DFT results

Within r²SCAN+rVV10, Rb2InAsCl6 [Fm-3m] is found to have a formation enthalpy of -1.47 eV/atom.
Within DFT-r2SCAN, LiAuCl₂ [P4₂/mcm] is found to have a formation enthalpy of -1.11 eV/atom.